- InGaZnO4 in the amorphous phase, In atom (bonded to 5 O; 3.92 Å from the defect) at an O vacancy holding two H (charge 0; as two H on metals; the missing O was bonded to 2 In and 1 Ga; nearest metals In at 2.0 Å, Ga at 2.0 Å, In at 2.9 Å, Ga at 3.6 Å and Ga at 3.9 Å): r2SCAN meta-GGA (remark: such values missed their lab check, which had only other elements; a learned potential made the glass; includes a lasting rearrangement of the glass) ¹¹⁵In quadrupolar coupling constant C_Q -145 MHz, quadrupole asymmetry parameter η 0.60